Simulation summary

| formula | symmetry | theory | result |
|---|---|---|---|
| Al$_{13}$Fe$_{3}$ | R3c | DFT (r2SCAN) | unscreened plasma energy of free electrons 1.96 eV; least unscreened plasma energy over polarisations 1.68 eV; lowest plasmon 17.96 eV; sunlight absorbed by an opaque piece 44 %; daylight through a 10 nm film 17 %; width of hyperbolic range 0.00 eV |
| LaNi$_{5}$Zn$_{7}$ | Imm2 | DFT (r2SCAN) | states at the Fermi level per eV per atom of its element (La 5d) 0.78; states at the Fermi level per eV per atom of its element (La 4f) 0.064; states at the Fermi level per eV per atom of its element (Ni 3d) 0.41; states at the Fermi level per eV per atom of its element (Zn 3d) 0.010 |
| CO$_{7}$Sc$_{2}$Si | P-1 | DFT (r2SCAN) | calculated band gap 4.3 eV |
| BiMoO$_{8}$Sc$_{2}$ | Cmmm | DFT (r2SCAN) | quadrupole coupling size (Sc) 15.4 MHz; highest NQR line (Sc) 3.29 MHz; field gradient Vzz (Mo) 3.21 ×10²¹ V/m²; field gradient's asymmetry (Mo) 0.29; quadrupole coupling size (Mo) 1.71 MHz; highest NQR line (Mo) 0.503 MHz |
| KCuMgCl5 | C2/c | r²SCAN+U+rVV10 | calculated band gap 1.2 eV |
| F$_{2}$O$_{2}$Rb$_{2}$ | P2$_{1}$/c | r²SCAN shifted to the HSE06 gap | refractive index at 589 nm (along b) 1.36; refractive index at 589 nm (perpendicular to the bc plane) 1.37; refractive index at 589 nm (along c) 1.44 |
| Au$_{3}$Ba$_{2}$Sr$_{2}$ | I2$_{1}$3 | DFT (r2SCAN) | plasma frequency 2.15 eV; rms Fermi velocity 3.05 ×10⁵ m/s; resistivity times mean free path 35.5 ×10⁻¹⁶ Ω m² |
| BCoNi$_{2}$ | Cmcm | DFT (r2SCAN) | mean Bader charge (Co) 0.31 e; mean Bader charge (Ni) -0.02 e; mean Bader charge (B) -0.27 e |
| AgGa$_{3}$Y$_{2}$ | Fmmm | DFT (r2SCAN) | interband ε2 (0.5 eV) 58; interband ε2 (0.75 eV) 22; interband ε2 (1 eV) 21; interband ε2 (1.25 eV) 18; interband ε2 (1.5 eV) 20; interband ε2 (2 eV) 13 |
| RhGe | Pnma | DFT (r2SCAN) | interband ε2 (3 eV) 14; interband ε2 (5 eV) 12 |
| Ir$_{4}$La$_{2}$MgSb$_{3}$ | P-4m2 | DFT (r2SCAN) | interband ε2 (3 eV) 12; interband ε2 (5 eV) 8.2 |
| C$_{18}$H$_{2}$BrClF$_{10}$ | P-1 | r²SCAN+rVV10 | mean Bader basin volume (C) 8.7 Å³; mean Bader basin volume (H) 6.5 Å³; mean Bader basin volume (Br) 35.2 Å³; mean Bader basin volume (Cl) 27.2 Å³; mean Bader basin volume (F) 15.6 Å³ |
| Cs2CuSbBr6 | Fm-3m | r²SCAN+rVV10 | volume 32 Å³ per atom |
| CaCu | R-3m | r²SCAN+rVV10 | mean Bader basin volume (Ca) 25.4 Å³; mean Bader basin volume (Cu) 26.9 Å³ |
| Cl$_{6}$InTlZn | P312 | DFT (r2SCAN) | r2SCAN gap without the coupling 3.62 eV |
| Ca$_{3}$NaO$_{6}$Sb | R-3c | hybrid DFT (HSE06) | calculated least direct gap 5.39 eV; calculated band gap with spin-orbit coupling 5.15 eV; calculated least direct gap with spin-orbit coupling 5.38 eV |